formula, space group, case, lab value, method, remark, result
orthorhombic ordered CdSe0.6Te0.4, "Imm2, #44", -, -, r2SCAN, -, directionally averaged hole effective mass (harmonic mean) 0.242 m0
monoclinic SnGaF5, "C2/c, #15", "Bi substitutional on Sn (BiSn), 1 in 4", -, AM05, doubtful: it includes the strain energy of another functional's geometry, substitution energy 1.5 eV
tetragonal YC2, "I4/mmm, #139", "Gd substitutional on Y (GdY), 1 in 8", -, PBEsol, -, "lattice constant a 3.628 Å; unit-cell parameter c 6.162 Å; doped-site bond distance d_avg, averaged over the 10 nearest neighbours 2.616 Å; per-atom volume change ΔV/V_0 0.457 %"
orthorhombic Sc3VO7, "C222_1, #20", "Zr substitutional on vanadium (Zr_{V}), 1 in 4", -, r²SCAN+rVV10, -, calculated largest gap near E_F 1.916 eV; calculated energy of the lowest unoccupied state relative to the highest occupied state 0.000 eV
trigonal IrPt2, "P-3m1, #164", "(10-10) slab, 12.0 Å film", -, HSE06, -, WF 5.5 eV
Sr3In4Ga2, C2/m, "(010) surface, 7.3 Å film", -, PBEsol, -, specific surface energy 0.8 J m-2
Sn3Si3N8, Cc, -, -, PBEsol, doubtful, directionally averaged hole effective mass (harmonic mean) 1.463 m0
orthorhombic Mg2ZnHgSe2Te2, "Amm2, #38", -, -, LDA, -, average electron effective mass 0.09 m0
orthorhombic Hf2CoAl8, "Cmmm, #65", "Sn substitutional on Al (SnAl) (site 1 of 3), 1 in 24", -, SOGGA, doubtful: it includes the strain energy of another functional's geometry, substitution energy 0.7 eV
orthorhombic InS, "Pnnm, #58", "Pd substitutional on In (PdIn), 1 in 16", -, v2-sregTM, -, total spin moment m_s of the cell 1.038 μ_B; highest spin moment of any atom 0.418 μ_B
tetragonal Ti3RuZn2, "P4/mmm, #123", "(101) slab, 8.8 Å film", -, WC, doubtful: it includes the strain energy of another functional's geometry, specific surface energy 2.3 J m-2
hexagonal Au2Ag7, "P-62m, #189", "Pt substitutional on Ag (PtAg) (11-fold site), 1 in 21", -, r2SCAN, -, substitution energy -0.1 eV
monoclinic Sc2AlInSe6, "Cm, #8", -, -, PET-MAD-S 1.6+D3(BJ) (machine-learned potential), -, maximum zone-centre phonon frequency ω_max of the modelled cell 363.3 cm⁻¹
hexagonal ScAuGa, "P6_3/mmc, #194", "(11-20) slab, 4.4 Å film", -, r2SCAN, -, specific surface energy 1.4 J m-2
Ge2PtSe2Te2, -, sheet, -, LDA, -, calculated largest gap near E_F 0.664 eV; calculated energy of the lowest unoccupied state relative to the highest occupied state 0.664 eV
monoclinic ordered In0.5Ga0.5S, "C2/c, #15", "(001) slab, 11.9 Å film", -, HISS, -, electron affinity (EA) 3.6 eV
monoclinic K4BiSb3S4Se4, "Cm, #8", -, -, r2SCAN, doubtful: it includes the strain energy of another functional's geometry, mixing enthalpy with respect to Cm KBiSSe and Cm KSbSSe 3.984 meV/atom
tetragonal U2BiN2, "I4/mmm, #139", "(101) slab, 3.7 Å film", -, PBEsol, -, average nearest-neighbour interatomic distance 2.330 Å; film thickness (nucleus to nucleus) 1.925 Å; smallest interatomic separation 2.144 Å
orthorhombic Ga3AlP2As2, "Amm2, #38", "neutral interstitial O atom (O_{i}), 32-atom cell, from the pure elements", -, PBEsol, -, E_form -2.0 eV
monoclinic SnGe4C, "Cm, #8", "(010) slab, 5.7 Å film", -, r2SCAN, -, specific surface energy 0.9 J m-2
hexagonal Nb2Ni3Al, "P6_3/mmc, #194", -, -, BEEF-vdW, -, heat of formation -0.3 eV atom⁻¹
Rb2NaRhCl6, P-3m1, "(11-20) surface, 10.4 Å film", -, MS2, -, electron affinity (EA) 3.9 eV
Si, P21/m, "(100) surface, 14.2 Å film, hydrogen-capped", bulk Si (phase not stated): smallest direct gap = 3.4 eV (4 K), TASK, -, calculated smallest valence-to-conduction band gap at the same k-point 1.331 eV
RuCo2Ni3Cu2, C2/m, -, -, SevenNet-l3i5 (machine-learned potential), -, volume per atom 12 Å^3/atom